Computed values

| Formula | Space group | Case | Functional | Remark | Result |
|---|---|---|---|---|---|
| Al$_{6}$PAs$_{5}$ | Cm | neutral Al antisite on the As site (Al$_{As}$) (site 2 of 3), 36 atoms per supercell, pure elements as reference | LDA | doubtful: it includes the strain energy of another functional's geometry | E$_{form}$ 3.72 eV |
| NiAg$_{7}$ | Fmmm | - | HSE06 | - | N(E) within ~0.4 eV of E$_{F}$ 0.275 states/eV per atom |
| Ru$_{5}$Rh$_{3}$Pt$_{2}$ | P3m1 | Cu replacing Rh (Cu$_{Rh}$) (site 3 of 3), 8.33% Cu substitution | PBEsol | - | N(E) within ~0.4 eV of E$_{F}$ 1.137 states/eV per atom |
| Ge5Si2C | Cm | neutral Ge vacancy (site 2 of 5), 32-atom cell, from the pure elements | PBEsol | - | E$_{form}$ 1.75 eV |